Computed values

NH$_2$/NH-terminated amorphous Si$_3$N$_4$ (4.3 NH$_2$/nm², 4.3 NH/nm²), reaction N-H* + SiH2(NEt2)2 → N-SiH(NEt2)2* + H2 (SiH2(NEt2)2 = bis(diethylamino)silane), supercell area of 2.33 nm² by r2SCAN+rVV10 (remark: one patch of a glass that a learned potential made; the slab has a lower form) -> H-H separation at the saddle point (bond formed in the reaction) 1.08 Å, Si–N separation at the saddle point for the bond that forms 1.84 Å, d$_{TS}$(N–H) of the bond cleaved in the reaction 1.27 Å, d$_{TS}$(Si–H) of the bond cleaved in the reaction 1.80 Å, TS imaginary frequency (lower bound) 1231 1/cm
m-ZrO$_2$(010) with TiN(001) top and bottom electrodes and 5.5 additional O atoms per nm², Ti atom (bonded to 1 O at 1.97 Å and 5 N at 2.08 to 2.18 Å; 4.2 Å from the defect's centre; in the electrode's outer plane) at H on O's site (2.0 Å into the monoclinic ZrO2(010) from the electrode's outer plane) in a stack by r2SCAN ΔSCF (remark: atoms' shifts narrowly missed their lab check; one small model of the interface; includes a wider rearrangement of the stack; atoms move off their sites) -> E$_B$(Ti 2p, with defect) − E$_B$(Ti 2p, same atom without defect) -0.59 eV
α-AlF$_3$, Ru substituting for Al by DFT-HSE06 (remark: a further charge may be stable) -> most positive thermodynamically stable charge state 2 e, minimum stable charge state -1 e
V_O defect in the interface region of HfO$_2$ on Si(001), in amorphous HfO$_2$, 5.3 Å from interface 1 (HfO$_2$ on the top Si(001) surface), site bonded to 3 Hf by DFT-r2SCAN (remark: one site in one model; one charge is only metastable; the glass itself may hold the carrier; the same calculation in HSE06 missed its lab check) -> thermodynamic transition level ε(+1/0) relative to the Si valence band maximum 1.41 eV
an O vacancy with added 2 F near the interface of amorphous Al2O3 on amorphous In3GaZn2O8, 5.2 Å into the amorphous Al2O3 from interface 1 by DFT-HSE06 (remark: one site in one model; not checked against measurements) -> energy required to remove 2 F as free atoms, with the charge staying at 0 11.88 eV
Σ83 (119)[1-10] symmetric tilt grain boundary in fcc Ir by DFT-r2SCAN (remark: this method missed its lab check) -> grain-boundary energy γ$_{GB}$ 1.748 J/m², ΔV/A 0.29 Å
2H-WSe$_2$:As (P63/mmc, 6.25% Se-site substitution, [As] = 2.0×10²¹ cm⁻³), layered bulk, neutral dopants in a periodic supercell, undoped r2SCAN+rVV10 lattice parameters, without SOC by LAK on r2SCAN+rVV10 geometries (remark: not checked against measurements; the sampled k-points may miss some valleys) -> E$_V$ − E$_F$ (undoped host with the same number of holes in jellium) 0.478 eV
L10 NbIr by DFT-HSE06 (remark: not checked against measurements; the lattice has imaginary phonons at 295 K in one or more functionals) -> ballistic conductance per unit area across the (001) plane 1.09 ×10¹⁵ S/m², ballistic conductance per unit area across the (100) plane 1.16 ×10¹⁵ S/m², ballistic conductance per unit area across the (110) plane 1.29 ×10¹⁵ S/m², ballistic conductance per unit area across the (101) plane 1.25 ×10¹⁵ S/m², ballistic conductance per unit area across the (111) plane 1.30 ×10¹⁵ S/m², orientation-averaged ballistic conductance per unit area 1.25 ×10¹⁵ S/m²
C [Fd-3m], B on C's site next to N on C's site, in its lowest form at each charge by DFT-HSE06 -> ΔE$_f$ (q = 0) at a hydrostatic volume change ΔV/V$_0$ = -1.5% 46 meV, ΔE$_f$ (q = 0) at a hydrostatic volume change ΔV/V$_0$ = +1.5% -46 meV, change in defect formation energy at -2% biaxial strain in the (001) plane, most favorable orientation, charge state 0 102 meV, change in defect formation energy at +2% biaxial strain in the (001) plane, most favorable orientation, charge state 0 -114 meV, change in defect formation energy at -1% strain under uniaxial stress along [110] for charge state 0, most favorable orientation 24 meV, change in defect formation energy at +1% strain under uniaxial stress along [110] for charge state 0, most favorable orientation -29 meV
surface of dried amorphous SiO$_2$, with exposed Si atoms under strain and 1.4 free OH per square nanometre, surface Si atom (bonded to 4 O, and to N of the adsorbate; 1.5 Å below the adsorbate-free surface's top heavy atom) beside intact adsorbed 1,2,4-triazole, adsorbed at an areal density of 0.69/nm² by r2SCAN on r2SCAN+rVV10 geometries (remark: one small patch, and a learned potential made the glass; the surface is metastable, as it has a lower form) -> Bader effective charge of silicon in the ground state 3.21 e, net Bader charge of the core-ionized silicon atom, core-hole charge included 3.32 e
substitutional Ti on the N site (Ti_N) in freestanding monolayer h-BN by rev-vdW-DF2 (remark: the same atoms are lower as another defect; depends on the cell's size; not checked against measurements) -> formation energy when neutral (from hcp Ti and N2 gas) 9.66 eV
bare W(110), bis(ethylcyclopentadienyl)ruthenium adsorbed on a full inhibitor layer of butanethiol (bound by BuSH → C4H9* + S* + ½ H2; 2.7 per nm²), 1.48 nm² cell by transition-state theory on optB88-vdW//r2SCAN+rVV10 (remark: not checked against measurements; with estimated vibrations) -> Arrhenius desorption activation energy of the intact molecule at 250 °C 1.01 eV, lg(k$_{des}$/s⁻¹), molecular desorption, T = 150 °C 6.2, lg(k$_{des}$/s⁻¹), molecular desorption, T = 250 °C 8.5, lg(k$_{des}$/s⁻¹), molecular desorption, T = 350 °C 10.1
InGaZnO$_4$ [P2/m], complex formed by Al substituting for Ga and N substituting for O, row-type Ga/Zn arrangement, net charge +2, symmetry strictly C1 but almost Cs by HSE06 at r2SCAN's lattice (remark: the defect has a further local mode, which wasn't calculated) -> nitrogen–oxygen bond distance in the defect center 1.363 Å, average Al–O bond length over 3 bonds to the defect Al 1.776 Å
surface reaction CH$_3$CH(CH$_3$)NCHCHNC(CH$_3$)CH$_3$_ads → CH$_3$CH(CH$_3$)NCHCHNC(CH$_2$)CH$_3$_ads + H_ads on NiAl(110), Al/Ni termination by optB88-vdW//rev-vdW-DF2 (remark: the same calculation in rev-vdW-DF2 missed its lab check) -> E$_a$ from the adsorbed reactant 0.89 eV
YAG (Y$_3$Al$_5$O$_{12}$), Zr substituting for Y by DFT-HSE06 (remark: a charge may not be stable; the carriers may be the host's own; this method missed its lab check) -> minimum stable charge state -1 e
the aqueous cleavage of the Ga-N bond of Ga(OH)2(H2O)-NHGa(OH)2(H2O) (a cluster model of GaN) by H2O2 (keeping its O-O bond), 3 further explicit waters, etchant at 1 mol/L, a path on which the metal first binds the new group by r2SCAN-D4/SMD//B3LYP-D4 (remark: this method missed its lab check; the change with temperature is unreliable; the metal has fewer neighbors than in many solids, so may react far more easily than its film; the metal may hold too few waters; ωB97M-V's barriers on metals are below measured ones; forms with a further bridge, which can be much lower, were left out) -> log10 of the Eyring rate constant per bond (s⁻¹) at 80 °C and 1 M etchant 2.6